Simulation summary

Compound, Case, Functional, Remark, "ΔSr(T = 298 K, P = 1 bar) [J/(mol K)]", ΔZPE of reaction [kJ mol⁻¹]
vapor-phase oxidative addition (OA) step RhCl(CO)2 + CH3OH → RhH(CH3O)Cl(CO)2, -, ωB97X-D3(BJ), -, -167.5, -1.6
exchange reaction TaF5(g) + AlI3(g) → TaF4I(g) + AlFI2(g), -, ωB97X-D3(BJ), -, 20.1, 0.0
gas-phase reaction MoO2Br2 + cyclo[OSiH2OSiH2OSiH2OSiH2] → MoO2(OSiH2OSiH2OSiH2OSiH2Br)Br, second reactant: a molecular model of a siloxane ring of four Si; surface modeled: silica, ωB97X-D3(BJ), -, -186.9, 3.7
protolytic elimination of HCl from NiCl2 + N2H4 to form Ni(NH2NH)Cl in the gas phase, -, ωB97X-D3(BJ), a ground state's spin is unsure, 9.2, -15.1
gas-phase oxidative addition Rh(EtCp)(CO) + Si2H6 → Rh(EtCp)(SiH3)2(CO), -, ωB97X-D3(BJ), -, -183.6, 13.4
the gas-phase oxidative addition RhCl(PF3) + HCl → RhHCl2(PF3), -, ωB97X-D3(BJ), -, -144.7, 9.4
gas-phase ligand exchange Pt(MeCp)(CH3)3 + AlH3 → PtH(MeCp)(CH3)2 + AlH2(CH3), -, ωB97X-D3(BJ), -, 26.7, 3.2
gas-phase reaction SiCl(CH3)3 + HOSiH2OSiH2OH → Si(CH3)3(OSiH2OSiH2OH) + HCl, second reactant: a molecular model of a pair of neighbouring silanols; surface modeled: silica, ωB97X-D3(BJ), -, -33.1, -8.4
gas-phase conversion of RuCl2(CO)3 to Ru(SiH3)Cl(CO)3 via silylation by SiH4 with release of HCl, -, ωB97X-D3(BJ), -, 5.8, -1.2
the gas-phase addition Nb((CH3)3CN)(N(CH3)2)3 + H2 → NbH((CH3)3CNH)(N(CH3)2)3, -, ωB97X-D3(BJ), -, -114.5, 23.7
protolytic elimination of CH3CHCH2 from Rh(CH2CHCH2)3 + H2O2 to form Rh(CH2CHCH2)2(OOH) in the gas phase, -, ωB97X-D3(BJ), -, 21.9, -2.1
the gas-phase addition RuOF4 + BH3 → RuH(BH2O)F4, -, ωB97X-D3(BJ) (ωB97X-V for some structures), "spin-contaminated; a species has a lower, rearranged form", -71.1, -3.7
exchange reaction Co(CH2CHCH2)(CO)3(g) + Zn(C2H5)2(g) → Co(C2H5)(CO)3(g) + Zn(CH2CHCH2)(C2H5)(g), -, ωB97X-D3(BJ), -, 14.9, -3.6
vapor-phase oxidative addition (OA) step Rh(CH2CHCH2)(CO) + SiH2Cl2 → RhH(CH2CHCH2)(SiHCl2)(CO), -, ωB97X-D3(BJ), the bond is only partly broken in the product, -178.0, 4.6
gas-phase metathesis WF6 + Al(N(CH3)2)3 → W(N(CH3)2)F5 + Al(N(CH3)2)2F, -, ωB97X-D3(BJ), -, 42.6, -0.1
gas-phase reaction Hf(CH3O)3Cp + Si(NH2)4 → Hf(NHSi(NH2)3)(CH3O)3 + CpH, second reactant: a molecular model of an amino group; surface modeled: silicon nitride, ωB97X-D3(BJ), "the new group bends back onto the metal, which a surface may not allow", 6.6, -3.6
insertion reaction SiH2I2 + SiH2 → SiH3SiHI2 in the gas phase, -, ωB97X-D3(BJ), -, -145.3, 14.0
the gas-phase oxygen transfer MoO2(acac)2 + CO → MoO(acac)2 + CO2, acac: acetylacetonate, ωB97X-D3(BJ), -, -1.7, 8.1
the gas-phase abstraction SiCl4 + CH3 → SiCl3 + CH3Cl, -, ωB97X-D3(BJ), -, 27.2, 15.8
insertion reaction SiCl(CH3)3 + SiH2 → CH3SiH2SiCl(CH3)CH3 in the gas phase, -, ωB97X-D3(BJ), -, -138.6, 15.8
gas-phase conversion of SnCl2 to Sn(SiH3)Cl via silylation by Si2H6 with release of SiH3Cl, -, ωB97X-D3(BJ), -, 10.7, 1.0
addition MoO2I2(g) + Si2H6(g) → Mo(SiH3O)2I2(g), -, ωB97X-D3(BJ), -, -140.1, 9.6
the gas-phase abstraction MoOCl3 + H → MoOCl2 + HCl, -, ωB97X-D3(BJ), -, 34.2, 13.6
gas-phase ligand exchange Nb((CH3)3CN)(N(CH3)2)3 + SiH2Cl2 → Nb((CH3)3CN)(N(CH3)2)2Cl + SiH2ClN(CH3)2, -, ωB97X-D3(BJ), -, 15.2, 4.0